Calculations on thermal ALD of IrSi on Si-terminated IrSi(011) (b < a < c setting) using CpIr(CO)2 followed by SiH₄ (doses: 10 Pa for 2 s then 100 Pa for 10 s, with 5 s purges) with a mean-field microkinetic model on RPBE//rev-vdW-DF2 (worse than guessing on published processes) (remark: this model missed its lab check; growth from the precursor alone may be false; the precursor already loosens a ligand as it lands; the model has no sink for the precursor's carbon, so any that stays limits growth; no growth of IrSi, with solid SiC favoured; that may be false, as this functional puts deposition too far uphill) yield a net Ir growth per cycle (200 °C) of 0.00 atoms/nm², a net Si growth per cycle (200 °C) of 0.00 atoms/nm², a net Ir growth per cycle (300 °C) of 0.00 atoms/nm² and a net Si growth per cycle (300 °C) of 0.00 atoms/nm².
Calculations on a substitutional fluorine impurity at the carbon site in 4H-carborundum (P6₃mc, No. 186) (4H polytype, charge 0, spin 1/2, on the quasi-cubic site of C, about Cs symmetry, nucleus: Si with 4 C at 1.89 to 1.90 Å, 2.65 Å from the atom with the most spin, mean of 2 alike) with PBEsol on HSE06 geometries yield a net spin on the atom (in its Voronoi cell) of 0.059 electrons.
With ωB97M-V//ωB97X-D3(BJ), we obtain for the gas-phase dissociation SiHMe2Cl → SiHMe2 + Cl (remark: not checked against measurements) a bond dissociation energy at 0 K of 5.03 eV.
Calculations on a Zn atom (bonded to 4 O at 1.91 to 2.09 Å) in reduced-density amorphous InGaZnO₄ (ρ = 5.53 g cm⁻³) (quenched, defect-free, sample ID 3) with LAK on r2SCAN geometries (remark: such values missed their lab check; a learned potential made the glass; the sign means little, as η is near 1) yield a quadrupole coupling C_Q of ⁶⁷Zn of 28.5 MHz.
Calculations on titanium(III) nitride (Fm3̄m, No. 225) (under uniaxial strain perpendicular to (100), in-plane lattice parameters fixed) with r2SCAN (remark: not checked against measurements; approximate; only a few wavevectors were tested) yield a true stress at the first instability (by a soft phonon) of 29.7 GPa and an engineering tensile strain at the first instability of 7.6 %.
Calculations on ZrO₂ with the monoclinic P21/c structure, Pb acceptors on 9.38% of the cation sublattice, O-site vacancies (4.69%) providing charge compensation (stress-free, Zr₂₉Pb₃O₆₁ SQS supercell, one configuration) with r2SCAN+rVV10 yield a mean Bader charge of Pb of 1.36 e, a mean Bader charge of Zr of 2.67 e and a mean Bader charge of O of -1.33 e.
With r2SCAN+rVV10, we obtain for the aminated (001) surface of monoclinic HfO₂, bearing bridging NH₂ and OH at 3.8 and 3.8 nm⁻², respectively, after adsorbing 7.6 HF per nm² (cell area 1.05 nm²) (remark: a rebuilt layer, which a real surface needn't reach; the starting surface has a lower form) a mean Bader charge before the modification (surface O bonded to 1 H of the added atoms) of -1.29 e, a mean Bader charge after the modification (surface O bonded to 1 H of the added atoms) of -1.28 e, a mean length of the intact back bonds to Hf before the modification (surface O bonded to 1 H of the added atoms) of 1.999 Å and a mean length of the intact back bonds to Hf after the modification (surface O bonded to 1 H of the added atoms) of 2.151 Å.
With a collision-limit estimate on ωB97M(2)//PBE0-D3(BJ), we obtain for the gas-phase reaction MoF2(OH)3 → MoF(OH)3 + F (remark: not checked against measurements) a log10 of an upper bound on the high-pressure rate constant in s⁻¹ (200 °C) of -31.2, a log10 of an upper bound on the high-pressure rate constant in s⁻¹ (300 °C) of -22.8 and a log10 of an upper bound on the high-pressure rate constant in s⁻¹ (400 °C) of -16.8.
With HSE06 on r2SCAN geometries, we obtain for an O atom (neighbours Zn at 1.91 Å (which has 4 O), Zn at 1.96 Å (4 O), Zn at 2.00 Å (4 O), Zn at 2.11 Å (4 O); 3.46 Å from the defect) at an O vacancy holding one H (charge +1; as H on metal; the missing O was bonded to 4 Zn; nearest metals Zn at 2.1 Å, Zn at 2.3 Å, Zn at 2.4 Å, Zn at 2.6 Å and Zn at 3.3 Å) in amorphous oxide with a metal composition of In:Ga:Zn = 1:1:4 (remark: such values missed their lab check; a learned potential made the glass; includes a lasting rearrangement of the glass) a quadrupole coupling C_Q of ¹⁷O of 1.96 MHz and a field-gradient asymmetry η of 0.18.
Calculations on the reaction Ta(N(CH3)2)2N* + H* → Ta(N(CH3)2)N* + HN(CH3)2* on N-terminated ε-TaN(10-11) with rev-vdW-DF2 (remark: the saddle is only one stage's, and another may be higher; DFT didn't follow the whole path) yield a Ta-N distance in the transition state (breaking bond) of 2.83 Å, a N-H distance in the transition state (forming bond) of 1.05 Å, a magnitude of the transition state's imaginary frequency (rigid slab) of 179 cm-1, a net Bader charge on the adsorbate in the transition state of -0.41 e and a zero-point correction to the forward barrier of 0.09 eV.
Calculations on gaseous Al(C2H5)(CH3)2 with ωB97X-D3(BJ) yield a dipole moment of 0.10 D.
Calculations on *CH₃CH₂C(O)CHCHCHCH → *CH₃CH₂C(O)CHCHCCH + *H over Mo(110) with rev-vdW-DF2 yield a C-H distance in the transition state (breaking bond) of 1.43 Å, a magnitude of the transition state's imaginary frequency (rigid slab) of 695 cm-1, a net Bader charge on the adsorbate in the transition state of -2.18 e and a zero-point correction to the forward barrier of -0.14 eV.
With rev-vdW-DF2 with HSE06 band edges, we obtain for an interstitial nitrogen atom in zinc telluride (chemical potentials referenced to the elemental phases) (remark: a lower state may be missing; not checked against measurements) a formation energy with Fermi level in mid gap of 3.13 eV and a most stable charge with Fermi level in mid gap of -1 e.
With HSE06 (relaxed in HSE06), we obtain for nitrogen substituting for oxygen in amorphous gallium zinc oxide with Ga:Zn = 1:5 (O site originally coordinated by Ga (1.82 Å) and three Zn (1.94, 2.07 and 2.11 Å)) (remark: a learned potential made the glass; not checked against measurements, and a related check on crystals missed; one site in one model; includes a lasting rearrangement of the glass) a reaction energy of filling the O vacancy (negative if favourable) (from ½N2, charge 0 when empty and -1 when filled, Fermi level at the conduction band minimum) of 0.42 eV and a reaction energy of filling the O vacancy (negative if favourable) (from ½N2, charge +2 when empty and -1 when filled, Fermi level at the conduction band minimum) of -0.47 eV.
Calculations on Sb_Al in CoAl(110) (top surface layer, Al/Co-terminated) with r2SCAN+rVV10 on rescaled rev-vdW-DF2 geometries (remark: the same calculation in rev-vdW-DF2 missed its lab check on pure metals; the slab may have a lower magnetic state) yield a substitution energy (Sb taken from gaseous SbH3 minus 3/2 H2, Al returned to solid Al) of -1.76 eV and a segregation energy (from the like site 4.1 Å deep, negative if this site is favored) of -2.75 eV.
Calculations on a surface Al atom (bonded to 3 N, and to C of the adsorbate; 0.2 Å above the adsorbate-free surface's top heavy atom) beside reacted SiHMe3 (split into C2H7Si (on Al and N) and CH3 (on Al)) on bare AlN(101̄0) surface (θ = 1.08 nm⁻²) with r2SCAN+rVV10 (remark: other products may be lower) yield a shortest bond length Al-N of 1.90 Å, a longest bond length Al-N of 1.98 Å and a bond length Al-C (to the adsorbate) of 1.98 Å.
Calculations on *CF₃C(O)CC(CF₃)O → *CF₂C(O)CC(CF₃)O + *F over Rh(211) with RPBE//rev-vdW-DF2 yield an activation barrier from the adsorbed reactant of 0.85 eV.
With r2SCAN, we obtain for Si on N's site in wurtzite GaN (P63mc) (remark: may be far off, from a poor partition) a Bader charge of the Si atom (defect charge +5) of 1.77 e, a Bader charge of the Si atom (defect charge +2) of -0.11 e, a Bader charge of the Si atom (defect charge +1) of -0.24 e, a Bader charge of the Si atom (defect charge 0) of -0.28 e and a Bader charge of the Si atom (defect charge -1) of 0.25 e.
With optB88-vdW//rev-vdW-DF2, we obtain for bond scission in Mo(C₆H₆)(NH₂)* to give Mo(NH₂)* and C₆H₆* on a β-Mo₂N(001) slab terminated by Mo and N atoms (remark: the same calculation in rev-vdW-DF2 missed its lab check; DFT didn't follow the whole path) an activation barrier from the adsorbed reactant of 0.88 eV.
Calculations on the gas-phase reaction Mo(O)HF2 → MoOF + HF with CCSD(T)//ωB97M-V (remark: not checked against measurements; the products need a change of spin) yield an activation enthalpy at 298 K (one step) of 221.8 kJ/mol.
Calculations on a substitutional aluminum impurity at the hafnium site in hafnium zirconate (Pc, No. 7) (polar orthorhombic phase, Hf and Zr in alternate (001) planes, charge +1, spin 1, about C1 symmetry, nucleus: O with 2 Hf at 2.09 to 2.19 Å, 1 Zr at 2.23 Å and 1 O at 2.26 Å, 4.97 Å from the atom with the most spin) with HSE06 (remark: a lower, rearranged state exists) yield an isotropic ¹⁷O hyperfine coupling a of -29.1 MHz, an axial ¹⁷O hyperfine coupling b (A∥ = a + 2b) of -28.7 MHz, a quadrupole coupling eQVzz/h of ¹⁷O of -4.59 MHz, a field-gradient asymmetry η of 0.11, a net spin on the atom (in its Voronoi cell) of 0.349 electrons and a net s spin on the atom (in its PAW sphere) of 0.010 electrons.
With r2SCAN + Boltzmann transport with a constant mean free path, we obtain for LiIr₃ (Imm2, No. 44) (geometry optimized at the r²SCAN level, axis convention a < c < b) (remark: not checked against measurements) a transverse orbital magnetoresistance Δρ/ρ (averaged over three axes, with field times mean free path at 100 T nm) of 0.77 %, a transverse orbital magnetoresistance Δρ/ρ (averaged over three axes, with field times mean free path at 1000 T nm) of 27 %, a longitudinal orbital magnetoresistance Δρ/ρ (averaged over three axes, with field times mean free path at 100 T nm) of 0.22 % and a longitudinal orbital magnetoresistance Δρ/ρ (averaged over three axes, with field times mean free path at 1000 T nm) of 6.8 %.
Calculations on gaseous PCl2(NCO) (name: dichloro(isocyanato)phosphine) with r2SCAN-D4//ωB97X-D3(BJ) (remark: not checked against measurements) yield a vertical ionization energy of 9.86 eV, an adiabatic ionization energy of 9.26 eV, an adiabatic electron affinity of 1.60 eV and an anion vertical detachment energy of 3.54 eV.
Calculations on gaseous RuH(CO)2⁻ (singlet, anion of: dicarbonylhydridoruthenium) with r2SCAN-D4//ωB97X-D3(BJ) yield an electronic energy of the triplet relative to the singlet of 0.39 eV.
Calculations on cobalt disilicide (Fm3̄m, No. 225) (fluorite structure, under hydrostatic tensile loading) with RPBE yield a hydrostatic tensile stress (at 12% mean linear strain) of 24.3 GPa, a hydrostatic tensile stress (at 14% mean linear strain) of 24.7 GPa, a hydrostatic tensile stress (at 16% mean linear strain) of 24.5 GPa and a hydrostatic tensile stress (at 18% mean linear strain) of 24.1 GPa.
With r2SCAN, we obtain for an O atom (bonded to 4 Zn; 3.19 Å from the defect) at an O vacancy holding two H (charge +2; as one H on metal and a hydroxyl; the missing O was bonded to 1 Ga and 3 Zn; nearest metals Ga at 1.9 Å, Zn at 1.9 Å, Zn at 2.1 Å, Zn at 2.8 Å and Zn at 3.3 Å) in amorphous Ga-Zn oxide (Ga:Zn = 1:2) (remark: such values missed their lab check; a learned potential made the glass) a quadrupole coupling C_Q of ¹⁷O of 2.14 MHz and a field-gradient asymmetry η of 0.74.
With harmonic transition-state theory on RPBE//rev-vdW-DF2, we obtain for the surface reaction AlCl₃(ads) + RhCl₃(ads) → AlCl₄(ads) + RhCl₂(ads) on Al/Rh-terminated RhAl(110) (remark: close to its periodic image, so may depend on the cell's size; an earlier saddle may be higher; further bonds break past the saddle) a log10 of the forward rate constant in s⁻¹ (200 °C, per site at unit coverages) of 8.7, a log10 of the forward rate constant in s⁻¹ (300 °C, per site at unit coverages) of 9.2, a log10 of the forward rate constant in s⁻¹ (400 °C, per site at unit coverages) of 9.6 and a log10 of the backward rate constant in s⁻¹ (300 °C, per site at unit coverages) of 3.8.
Calculations on a substitutional osmium impurity at the silicon site in beta-trisilicon tetranitride (total magnetic moment 0 μB for q = -2 and 1 μB for q = -3) with r2SCAN (remark: one charge is never the lowest (negative U); the spin is unsure; such values missed their lab check) yield a relaxation energy (charge -2, from the geometry of charge -3) of 1.17 eV, a Huang Rhys factor (charge -2, from the geometry of charge -3) of 25, an effective phonon energy (charge -2, along the -2/-3 configuration coordinate) of 40 meV, a relaxation energy (charge -3, from the geometry of charge -2) of 0.85 eV, a Huang Rhys factor (charge -3, from the geometry of charge -2) of 21 and an effective phonon energy (charge -3, along the -2/-3 configuration coordinate) of 33 meV.
With transition-state theory on rev-vdW-DF2//r2SCAN+rVV10, we obtain for the etch step (*O)3Si(CH3) + HF(g) + NH3(g) → (*O)2SiF(CH3) + *OH + NH3(g) (HF breaking the Si-O back bond, with NH3 as the proton's relay) on amorphous SiO2 with 4.1 Si-CH3 per nm² (at the Si that starts bonded to O at 1.62, O at 1.64, O at 1.67 and C at 1.85 Å, whose 1.62 Å bond breaks, 1.45 nm² cell) (remark: r2SCAN+rVV10 missed its lab check on barriers; may include the release of crowding strain; one patch of a glass that a learned potential made; one site of one small amorphous model; the products lie above the transition state) a log10 of the rate constant of crossing the barrier in s⁻¹ (from the adsorbed state, 25 °C) of 0.9, a log10 of the rate constant of crossing the barrier in s⁻¹ (from the adsorbed state, 250 °C) of 5.4 and a log10 of the rate constant of crossing the barrier in s⁻¹ (from the adsorbed state, 600 °C) of 7.9.
With B3LYP-D4/C-PCM, we obtain for the first intermediate in the aqueous cleavage of the Si-H bond of Si(GeH3)2(SiH3)-H (a cluster model of SiGe) by OH⁻ (3 further explicit waters, etchant at 1 mol/L, associative path; at this point: adduct) a Si-H distance (bond to the leaving group) of 1.484 Å, a Si-O distance (new bond) of 1.786 Å and an angle between the new bond and the bond to the leaving group of 93 degrees.
Calculations on the reaction Mo(CO)6 → Mo(CO)5* + CO at a full inhibitor layer of trichloro(propyl)silane (bound by Si(nPr)Cl3 + H* → SiC3H7Cl2* + HCl; 2.7 per nm²) on a-Al₂O₃ with an OH site density of 7.2 sites/nm² (supercell area of 1.11 nm²) with rev-vdW-DF2//r2SCAN+rVV10 (remark: not checked against measurements; a higher saddle may lie on the way; one patch of a glass that a learned potential made; the slab has a lower form) yield a transition-state energy (relative to the separated reactants) of 2.92 eV and an activation barrier (from the adsorbed state) of 3.52 eV.
Calculations on the reactant complex of the gas-phase insertion MoH2Cp2 + SiF2 → MoH(SiHF2)Cp2 (singlet) with PW6B95-D3(BJ)//ωB97X-D3(BJ) (remark: not checked against measurements) yield an enthalpy at 298 K relative to the separated reactants of -58.0 kJ/mol.